{"formula": "gaseous ZrF2(OH)2⁺", "case": "doublet, cation of: difluorodihydroxozirconium", "xc": "ωB97X-D3(BJ)", "O–Zr–O interatomic angle [°]": 96}
{"formula": "Al(CH3)2Cl + SiH3N(CH3)2 → Al(N(CH3)2)(CH3)Cl + SiH3CH3 (ligand exchange, gas phase)", "xc": "PBE0-D3(BJ)//ωB97X-D3(BJ)", "remark": "not checked against measurements", "Δ_rH(298 K) [kJ/mol]": -43.4}
{"formula": "reaction ScCp2Cl* + Al* → ScCp2* + AlCl* on Al/Sc-terminated Al3Sc(111)", "xc": "harmonic transition-state theory on RPBE//rev-vdW-DF2", "common logarithm of the rate constant of the forward reaction in s⁻¹ per site, at 200 °C and unit coverages": 5.6, "common logarithm of the rate constant of the forward reaction in s⁻¹ per site, at 300 °C and unit coverages": 6.8, "common logarithm of the rate constant of the forward reaction in s⁻¹ per site, at 400 °C and unit coverages": 7.7, "log10 of the site-normalized backward rate constant in s⁻¹ at unit coverages, 300 °C": 8.3}
{"formula": "wurtzite Al0.75Sc0.25N doped with 8.33% Y on the cation sites", "case": "(0001) thin film under -3% biaxial strain, one quasirandom Al32Sc12Y4N48 supercell", "xc": "r2SCAN", "remark": "not checked against measurements", "longitudinal acoustic velocity along c (open circuit) [km/s]": 9.12}